{"formula": "BaSnTe2", "sg": "R-3m, No. 166", "xc": "PET-OMat-S (machine-learned potential)", "compression modulus [GPa]": 33}
{"formula": "MgTi2Mo", "sg": "P4/mmm, No. 123", "xc": "PBEsol", "remark": "without LO-TO splitting", "highest optical phonon frequency at Γ [cm^-1]": 290}